DFT results

With optB88-vdW, we obtain for the Al1 B1 N2(010) surface (#8) (t_film = 5.4 Å) an ionization potential of 5.37 eV. Calculations on Ge2 N4 Si1 (#9) with SevenNet-0 (machine-learned potential) yield a bulk modulus of 204 GPa. Calculations on Cl1 P1 Pb1 Sn1 (#10) with LDA yield a volume of 25.4 Å³ per atom. Calculations on a (11-20) film of GaAlN2 (about 8 Å thick) with LDA yield an electron affinity of 3.86 eV. Calculations on the Hf1 N3 Ti1 Zr1(112̄0) surface (#156) (t_film = 9.4 Å) with optB88-vdW yield a density of states within about 0.2 eV of the Fermi level of 0.400 states/eV per atom. Calculations on Ba2 O6 Sn1 Ti1 (#123) with MACE-MPA-0 (machine-learned potential) yield a shear modulus (Hill average) of 90.48 GPa, a Young's modulus (Hill average) of 224.9 GPa, an elastic constant C11 of 274.4 GPa, an elastic constant C12 of 76.14 GPa, an elastic constant C13 of 90.51 GPa and an elastic constant C33 of 249.5 GPa. Calculations on the ordered Ga₀.₅Al₁.₅O₃(112̄0) surface (#148) (t_film = 4.8 Å) with PET-OMAD-S (machine-learned potential) yield a surface energy of 1.37 J/m². Calculations on the ordered AlP₀.₅Sb₀.₅(112̄0) surface (#160) (t_film = 18.5 Å) with GGA-PBEsol yield an ionization potential of 4.74 eV.